Simulation summary

Q: What does detailed balance with unit sticking on rev-vdW-DF2 give for H<sub>2</sub>O on Co/Si-terminated CoSi<sub>2</sub>(110) (remark: this method missed its lab check on binding energies)?
A: The log10 of the desorption rate constant in s⁻¹ (200 °C) is 10.1, the log10 of the desorption rate constant in s⁻¹ (300 °C) is 10.9 and the log10 of the desorption rate constant in s⁻¹ (400 °C) is 11.3.

Task: estimate the a collision-limit estimate on ωB97M-V//PBE0-D3(BJ) result for the gas-phase reaction GaMe2(SiMe3) → GaMe2 + SiMe3 (remark: not checked against measurements).
Answer: log10 of an upper bound on the high-pressure rate constant in s⁻¹ (200 °C) -13.9, log10 of an upper bound on the high-pressure rate constant in s⁻¹ (300 °C) -8.3 and log10 of an upper bound on the high-pressure rate constant in s⁻¹ (400 °C) -4.4

Q: What does LAK on r²SCAN geometries give for an O atom (bonded to 3 In and 1 Zn; 3.26 Å from the defect) at an O vacancy holding one H (charge +1; as H on metal; the missing O was bonded to 3 In and 1 Zn; nearest metals Zn at 1.9 Å, In at 2.2 Å, In at 2.4 Å, In at 2.6 Å and In at 3.5 Å) in a-InGaZnO (In:Ga:Zn = 2:1:1) (remark: such values missed their lab check; a learned potential made the glass)?
A: The quadrupole coupling C_Q of ¹⁷O is -3.01 MHz.

Q: What does ωB97M-V//ωB97X-D3(BJ) give for gaseous Sb(OH) (name: hydroxoantimony)?
A: The change in the cation's energy on relaxing from the neutral's geometry is -0.11 eV and the change in the anion's energy on relaxing from the neutral's geometry is -0.09 eV.

Q: What does r²SCAN+rVV10 give for the band of the Si-H stretch of SiH bonded to Cl and two Ge (one mode per cell) at the reacting site before the step Cl* + H* → HCl(g) (with both atoms from the first of two neighbouring top atoms that aren't dimerised (SiH-Cl and SiH-H); each site atom also has an outer H) on otherwise H-covered Ge(001)-2×1, with its top layer of Si (2.6 nm² cell)?
A: The mean length of the stretching bonds is 1.493 Å and the Cartesian force constant between the bond's two atoms (along the bond) is 15.8 eV/Å².

Task: estimate the DFT (r2SCAN) result for a self-supporting film (orientation (111), thickness 1.81 nm) of ruthenium aluminide (RuAl) [Pm-3m] (21 atomic planes, top and bottom surfaces terminated by aluminum).
Answer: density of states at the Fermi level 0.746 states/(eV atom)

Q: What does r²SCAN+rVV10 give for tetragonal (P42/nmc) ZrO<sub>2</sub>:Ba with Ba at a cation-site fraction of 3.12% and compensating V_O at an O-site fraction of 1.56% (epitaxially strained to the (111) plane of the polar phase at -2% biaxial strain, in its own lowest-energy orientation, single Zr<sub>31</sub>BaO<sub>63</sub> SQS) (remark: the tetragonal cell is distorted, and is tetragonal only on average)?
A: The mean Bader charge of Ba is 1.53 e, the mean Bader charge of Zr is 2.69 e and the mean Bader charge of O is -1.35 e.

Q: What does HSE06+rVV10 on r²SCAN+rVV10 geometries give for one Ni adatom on free-standing monolayer 1H-MoS<sub>2</sub> with two S vacancies, one per face at the closest possible separation, under 6% biaxial tensile strain (remark: not checked against measurements; the saddle is unconfirmed; a lower path may be missing; leaving the opening costs more)?
A: The barrier to pass through the sheet from where it lands is 0.00 eV.

Task: estimate the optB88-vdW//rev-vdW-DF2 result for H loss from adsorbed Mo(NH)Br<sub>2</sub> to give MoNBr<sub>2</sub>* and H* on β-Mo<sub>2</sub>N(001) with Mo/N termination (remark: this method puts whole depositions too far uphill).
Answer: reaction energy (each species adsorbed separately) -0.13 eV

Q: What does one-shot HSE06 on r²SCAN+rVV10 orbitals and geometries give for a substrate-free HfO<sub>2</sub> film with a thickness of 5 cation layers, cut parallel to the (111) plane of the polar Pca21 crystal (polar c direction, ε<sub>∥</sub> = -1.5% (biaxial), each 44 Å² cell carrying 1 extra OH⁻ on its positive surface and 1 extra H⁺ on its negative surface) (remark: not checked against measurements; sensitive to the arrangement of H)?
A: The change in ionisation energy from the bare film (from the bulk band edge, mean of both faces) is -0.69 eV.

Q: What does DFT (r2SCAN) give for Cu migration by the vacancy mechanism in TiC [Fm-3m] (on C's site, paired with a vacancy of C) (remark: not checked against measurements; activation energies built on it missed their lab check)?
A: The migration barrier (in all three dimensions) is 2.72 eV and the top of the highest hop in which the guest moves (above the lowest guest-vacancy pair) is 1.03 eV.

Q: What does r²SCAN+rVV10 give for the Ir monomer at an A step (square microfacet) on Rh(111) (remark: this method missed its lab check on barriers; the adatom is metastable, as it's lower once it enters or rearranges the surface; the slab's magnetism may be an artefact)?
A: The hopping barrier on the upper terrace is 0.233 eV, the hopping barrier along the step's foot is 0.901 eV, the barrier for descending the step by a hop, from its upper edge is 0.671 eV, the Ehrlich-Schwoebel barrier by a hop (descent saddle less terrace saddle) is 0.416 eV, the barrier for descending the step by exchange, from its upper edge is 0.160 eV and the Ehrlich-Schwoebel barrier by exchange (descent saddle less terrace saddle) is -0.095 eV.

Q: What does B2GP-PLYP-D3(BJ)//ωB97X-D3(BJ) give for gaseous CoCl2(C2H4) (name: dichloro(ethylene)cobalt) (remark: not checked against measurements)?
A: The vertical ionization energy is 9.71 eV and the vertical electron affinity is 2.34 eV.

Task: estimate the PBE0-D3(BJ)/SMD//B3LYP-D4 result for the aqueous cleavage of the Si-C bond of Si(OH)3-CH(SiH3)2 (a cluster model of SiC or SiCO) by HF2⁻ (3 further explicit waters, etchant at 1 mol/L, associative path) (remark: this method missed its lab check).
Answer: Gibbs energy barrier at 25 °C (largest rise from the reactants or any minimum reached first) 117.0 kJ/mol and log10 of the Eyring rate per bond in s⁻¹ (25 °C, 1 mol/L of etchant) -7.7

Q: What does hybrid DFT (HSE06) give for interstitial Ta in Si2ON2 [Cmc21] (remark: a lower state may be missing; this method missed its lab check)?
A: The lowest stable charge is -3 e.

Task: estimate the ωB97M-V/SMD//B3LYP-D4 result for the first intermediate in the aqueous cleavage of the Si-O bond of Si(OH)2-O in the ring Si(OH)2O(Si(OH)2O)3 (a cluster model of SiO2) by acid hydrolysis with H3O⁺ (3 further explicit waters, etchant at 1 mol/L, associative path; at this point: adduct).
Answer: Si-O Wiberg bond order (bond to the leaving group) 0.69, intrinsic atomic orbital charge on the central Si 1.90 e and intrinsic atomic orbital charge on the leaving O -1.02 e

Q: What does HSE06 on r²SCAN geometries give for an O atom (bonded to 2 In and 1 Zn at 1.97 to 2.10 Å) in amorphous InGaZnO4 of low density (5.24 g/cm³) (defect-free, quenched sample 4) (remark: such values missed their lab check; a learned potential made the glass; the sign means little, as η is near 1)?
A: The quadrupole coupling C_Q of ¹⁷O is 5.07 MHz.

Task: estimate the r²SCAN+rVV10 with PBEsol's Born charges and ε∞ result for anatase TiO2 with 2 B for Ti and 1 O vacancy in 16 formula units (lowest arrangement found, stress-free, space group P-1, the ideal anatase cell's axes a ≤ b, single domain at 0 K and fixed strain) (remark: this method missed its lab check).
Answer: mean static permittivity 32.4, static permittivity along a 38.7, static permittivity along b 36.3 and static permittivity along c 22.2

Q: What does transition-state theory on ωB97M-V//r²SCAN+rVV10 give for the reaction Ru(tmm)(CO)3 → Ru(tmm)(CO)2* + CO (Ru(tmm)(CO)3 = tricarbonyl(trimethylenemethane)ruthenium) at a full inhibitor layer of (3-aminopropyl)triethoxysilane (bound by APTES + H* → SiC7H18NO2* + C2H6O; 1.4 per nm²), less one molecule per cell, on amorphous SiO2 with 4.1 OH per nm² (1.45 nm² cell, gas at 10 Pa) (remark: not checked against measurements; one patch of a glass that a learned potential made; the slab has a lower form; with estimated vibrations)?
A: The log10 of the net rate per site in s⁻¹, ignoring competing reactions (150 °C) is -13.5, the log10 of the net rate per site in s⁻¹, ignoring competing reactions (250 °C) is -11.3 and the log10 of the net rate per site in s⁻¹, ignoring competing reactions (350 °C) is -9.7.

Q: What does r²SCAN+rVV10 give for a C atom (bonded to 3 H and N; one of 2 alike) of intact adsorbed HNMe2 on clean Ru(0001) (surface concentration Γ = 0.99 nm⁻²)?
A: The shortest bond length C-H is 1.09 Å, the longest bond length C-H is 1.10 Å, the bond length C-N is 1.47 Å and the height above the adsorbate-free surface's top heavy atom is 2.9 Å.

Q: What does PBE0-D3(BJ) give for gaseous [Lu(OiPr)3]2?
A: The dipole moment is 0.51 D, the HOMO energy is -6.94 eV, the computed HOMO-LUMO gap is 6.35 eV, the zero-point energy is 1538.7 kJ/mol, the standard entropy at 298 K is 994 J/(mol K) and the harmonic wavenumber of the strongest infrared band is 1218 cm-1.

Q: What does DFT (r2SCAN) give for F interstitial in an amorphous In-Zn mixed oxide (In:Zn = 1:2 by moles of metal) (site where it relaxes to a fluoride ion in the -1 charge state, F coordinated to two Zn (2.13, 2.14 Å) and one In (2.49 Å), Fermi level at the CBM, referenced to ½F<sub>2</sub>) (remark: a learned potential made the glass; not checked against measurements; one site in one model)?
A: The formation energy (charge -1) is -3.29 eV.

Task: estimate the r²SCAN with semicore states result for an O atom (bonded to 1 Ga and 2 Zn at 1.77 to 1.97 Å) in a-InGaZnO (In:Ga:Zn = 2:1:3) (defect-free, melt-quenched sample 2) (remark: such values missed their lab check; a learned potential made the glass).
Answer: quadrupole coupling C_Q of ¹⁷O 4.69 MHz

Task: estimate the r²SCAN+rVV10 with PBEsol's Born charges and ε∞ result for perovskite PbTiO3 (stress-free, space group P4mm, pseudocubic axes a ≤ b ≤ c, single domain at 0 K and fixed strain) (remark: this method missed its lab check; functionals give different forms of the perovskite cell; the cell is polar, so this may be a frozen ferroelectric's response).
Answer: permittivity between fields of ±1 MV/cm (along b) 89.8, polarization induced by 1 MV/cm (along b) 7.87 μC/cm² and energy density stored at 1 MV/cm (along b) 3.89 J/cm³